Calculated properties

## Ge$_3$Sn$_5$ (Cm), Cm-ordered, unlike-pair fraction 38%
r²SCAN+D3(BJ) results
remark: doubtful: it includes the strain energy of another functional's geometry
energy relative to the Cm ordering with 75% unlike pairs: 37.62 meV atom⁻¹